First-principles data

Cu-Fe compound Cu₃Fe [No. 225], cell parameters taken from Ni₃Fe | GGA-PBE | ⟨dNN⟩: 2.444 angstrom | average Cu-site bond length (8 nearest neighbors): 2.444 angstrom
ordered Cd₀.₅Mg₀.₅ [No. 187], cell parameters taken from CdZn | GGA-PBE | ⟨dNN⟩: 2.914 angstrom | average Mg-site bond length (12 nearest neighbors): 3.015 angstrom
Sr2AlNbO6 [P4/mmm], on the lattice of Sr2ScNbO6 | r²SCAN | ⟨dNN⟩: 2.146 angstrom | average Al-site bond length (6 nearest neighbors): 2.038 angstrom
Sr-Pb compound SrPb₃ [No. 221], (001) in-plane biaxial strain of -3%, no out-of-plane cell relaxation | r²SCAN | ⟨dNN⟩: 3.435 angstrom | minimum distance from Pb to its nearest neighbors: 3.435 angstrom | longest center-to-vertex distance in the Pb coordination polyhedron: 3.489 angstrom
ZrTa₈AlC₆ (zirconium tantalum aluminum carbide) [No. 187], (0001) in-plane biaxial strain of +1.6%, no out-of-plane cell relaxation | GGA-PBEsol | ⟨dNN⟩: 2.304 angstrom | minimum distance from Al to its nearest neighbors: 2.890 angstrom | longest center-to-vertex distance in the Al coordination polyhedron: 3.162 angstrom
FeAl₂F₉ (iron aluminum fluoride) [No. 164], (0001) in-plane biaxial strain of +2%, no out-of-plane cell relaxation | GGA-PBE | ⟨dNN⟩: 1.865 angstrom | minimum distance from Fe to its nearest neighbors: 1.977 angstrom | longest center-to-vertex distance in the Fe coordination polyhedron: 1.977 angstrom
ordered Hf₀.₂₅Ti₀.₇₅O₂ [No. 166], cell parameters taken from HfZr₃O₈ | GGA-PBEsol | ⟨dNN⟩: 2.120 angstrom | average Ti-site bond length (8 nearest neighbors): 2.169 angstrom
NbSnSe₄ (niobium tin selenide), 2D form, cell parameters taken from NbSnS₄ | GGA-PBE | ⟨dNN⟩: 2.618 angstrom | vertical height h between the lowest and highest atoms: 3.272 angstrom | average Se-site bond length (3 nearest neighbors): 2.667 angstrom
ordered Ta₀.₅Nb₀.₅N [No. 164], under +0.75% shear between [11̄00] and [0001] | GGA-PBEsol | ⟨dNN⟩: 2.184 angstrom | minimum distance from Ta to its nearest neighbors: 2.183 angstrom | longest center-to-vertex distance in the Ta coordination polyhedron: 2.203 angstrom
TaZrTe₄ (tantalum zirconium telluride) [No. 10], cell parameters taken from TaPtTe₄ | PBE+D3(BJ) | ⟨dNN⟩: 2.801 angstrom | average Zr-site bond length (6 nearest neighbors): 2.868 angstrom
HfSnO4 [Cmmm], +1.6% biaxial strain in the (100) plane, other dimensions held | GGA-PBE | ⟨dNN⟩: 2.112 angstrom | minimum distance from Sn to its nearest neighbors: 2.108 angstrom | longest center-to-vertex distance in the Sn coordination polyhedron: 2.133 angstrom
ordered CoGe₀.₂₅Si₀.₇₅ [No. 6], cell parameters taken from Pt₄GeSi₃ | GGA-PBEsol | ⟨dNN⟩: 2.412 angstrom | average Co-site bond length (10 nearest neighbors): 2.699 angstrom
InScO3 [P63/mmc], on the lattice of InGaO3 | DFT-LDA | ⟨dNN⟩: 1.996 angstrom | average Sc-site bond length (5 nearest neighbors): 1.949 angstrom
Ta₃SiC₄ [No. 215], under +0.75% shear between [001] and [110] | GGA-PBEsol | ⟨dNN⟩: 1.975 angstrom | minimum distance from Ta to its nearest neighbors: 2.079 angstrom | longest center-to-vertex distance in the Ta coordination polyhedron: 2.084 angstrom
KMo₃Se₃ (potassium molybdenum selenide) [No. 176], cell parameters taken from KMo₃S₃ | DFT-LDA | ⟨dNN⟩: 2.669 angstrom | average Se-site bond length (4 nearest neighbors): 2.608 angstrom
MgCuO₂ (magnesium copper oxide) [No. 187], (0001) in-plane biaxial strain of +2%, no out-of-plane cell relaxation | r²SCAN (remark: doubtful: the k-mesh, or the interpolation on it, may be too coarse) | ⟨dNN⟩: 2.034 angstrom | minimum distance from Cu to its nearest neighbors: 2.034 angstrom | longest center-to-vertex distance in the Cu coordination polyhedron: 2.064 angstrom